With transition-state theory on optB88-vdW//r²SCAN+rVV10, we obtain for the reaction AlH3(NMe3) → AlH3* + NMe3 (AlH3(NMe3) = trihydrido(trimethylamine)aluminium) on amorphous Si3N4 film surface with NH2 and NH site densities of 4.3 and 4.3 nm⁻², respectively (1.16 nm² cell, gas at 10 Pa) (remark: r2SCAN+rVV10 missed its lab check on sticking probabilities; its edge-sharing tetrahedra may be unusually reactive; one patch of a glass that a learned potential made; the saddle may be that of another motion; the slab has a lower form) a lg(r_net / s⁻¹) per site, competing pathways excluded, T = 150 °C of 4.4, a lg(r_net / s⁻¹) per site, competing pathways excluded, T = 250 °C of 4.4, a lg(r_net / s⁻¹) per site, competing pathways excluded, T = 350 °C of 4.3 and a lg(r_net / s⁻¹) per site, competing pathways excluded, T = 450 °C of 4.3.